formula & symmetry & theory & remark & E$_{form}$ [eV atom⁻¹] \\
\hline
NbS$_3$TeZr & P3m1 & rVV10 & - & -1.13 \\
Ag$_2$GeMgS$_4$ & I-4 & r2SCAN+D3(BJ) & doubtful: it includes the strain energy of another functional's geometry & -0.70 \\
Cl$_6$Rb$_3$Y & R-3 & r2SCAN+D3(BJ)-ATM & - & -2.50 \\
IrLu$_2$MgO$_6$ & R-3 & GGA-PBEsol & - & -2.49 \\